Calculated properties

* KNiPS4 (P42/mnm), +3% biaxial strain in the (001) plane: PBE electron effective mass 1.36 m₀
* NiAgCu2 (P2), +4.5% biaxial strain in the (001) plane, other dimensions held: PBEsol density of states within about 0.2 eV of the Fermi energy 0.575 states/eV per atom, total energy per atom referenced to zero strain 51.91 meV/atom, average in-plane stress (tensile positive) 12.98 GPa
* Li2ZrSO6 (R3, No. 146): r²SCAN density ρ 4.221 g/cm³, mean nearest-neighbour distance 1.770 Å, unit-cell parameter a 4.943 Å, c-axis lattice parameter 13.01 Å, avg. NN distance at the S site (6 neighbors) 1.670 Å
* CaHfAs2 (R-3m, No. 166), +0.5% biaxial strain parallel to (0001): rev-vdW-DF2 cell volume per atom 23 Å^3/atom
* Bi-IV (Cmce): WC density of states within about 0.2 eV of the Fermi energy 0.526 states/eV per atom
* Al4NP2As (Amm2, No. 38), 8 GPa: PBEsol unit-cell parameter a 3.570 Å, b-axis lattice constant 7.325 Å, c-axis lattice parameter 10.23 Å, density ρ 3.214 g/cm³, mean nearest-neighbour distance 2.108 Å
* H4CoO2BrCl (Cm, No. 8), spins antiparallel between neighbouring (110) planes: HSE06 calculated band-gap energy 4.1 eV
* Fe3N4 (Fd-3m, No. 227): PBE magnetic moment 0.4 μB/atom
* Pt4GeSi3 (Pm, No. 6), +2.4% biaxial strain parallel to (100): PBE unit-cell parameter a 5.583 Å, b-axis lattice constant 3.747 Å, c-axis lattice parameter 6.177 Å, density ρ 12.05 g/cm³, mean nearest-neighbour distance 2.445 Å, shortest Pt–neighbor distance in the first coordination shell 2.403 Å
* YSi2TaO8 (I-4m2), +3% shear strain between [001] and [110]: SevenNet-0 (machine-learned potential) total energy per atom referenced to zero strain 2.384 meV/atom, shear component of the stress tensor 2.251 GPa
* NbMnPb (P-62m): vdW-DF-cx magnetic moment 0.9 μB/atom
* GeSiO4 (I41md, No. 109), uniaxial strain ∥ [110]: +1%: rigid-ion Morse (force field) total energy per atom referenced to zero strain 0.936 meV/atom, tension-positive uniaxial stress 3.310 GPa